HoMn₂O₅ (Pbam) by r²SCAN+U → first-neighbor distance r(Mn–O) 1.86 Å, first-neighbor distance r(Ho–O) 2.31 Å
Zr₃N₂S (P6₃/mmc) by r²SCAN → G 130 GPa, tensile modulus 323 GPa, Poisson's ratio 0.25, density 6.68 g/cm^3, K 211 GPa, AU 0.21
Sc₅Sb₃ (Pnma) by r²SCAN → C11 127 GPa, C12 51.1 GPa, C13 43.8 GPa, C22 147 GPa, C23 52.3 GPa, C33 135 GPa
WFe2Ir (P4/mmm) by r²SCAN → real part of the dielectric function at 633 nm -0.18, imaginary permittivity ε″ at 633 nm 37
Y3MgPd2 (P4/mmm) by r²SCAN → electric field gradient Vzz at Mg 0.06 ×10²¹ V/m², quadrupole asymmetry parameter for magnesium 0.00, unsigned quadrupole coupling constant (QCC) of Mg 0.304 MHz, frequency of the uppermost Mg NQR line 0.091 MHz
Y(CN₂)F (Cmcm) by r²SCAN → first-order pressure coefficient of the electronic gap -7.6 meV/GPa, computed dE_g/d ln V 0.66 eV, computed change in the smallest direct energy gap per unit volumetric strain 0.66 eV, K 85.9 GPa
WRh₄Pt₄ (I4/mmm) by r²SCAN → electronic DOS at the Fermi energy 0.92 per eV per atom
Ti₂O(PO₄)₂·2H₂O (P1̄) by r²SCAN → bulk modulus B 51 GPa
NaLiZn₂H₆ (C2/c) by r²SCAN → r2SCAN band gap before spin-orbit correction 3.44 eV
C₁₄H₁₃AgN₂O₁₀ (P1̄) by r²SCAN with spin–orbit coupling → VB spin splitting 0.00 meV, valence-band spin-splitting coefficient α 0.00 eV Å, conduction-band spin splitting 0.00 meV, conduction-band spin-splitting coefficient α 0.00 eV Å
C4H2N3O4Rb (P21/c) by r²SCAN+rVV10 shifted to the HSE06 gap → long-wavelength index of refraction 1.71, high-frequency dielectric constant 2.93, index of refraction at 589 nm 1.74, optical birefringence (λ → ∞) 0.375, birefringence at 589 nm 0.405, Abbe value 34
Sc₈Ge₃BiTe₄ (R3̄m) by r²SCAN → average volume of scandium atoms by Bader partitioning 12.1 Å³, average volume of germanium atoms by Bader partitioning 33.0 Å³, average volume of bismuth atoms by Bader partitioning 37.7 Å³, average volume of tellurium atoms by Bader partitioning 38.1 Å³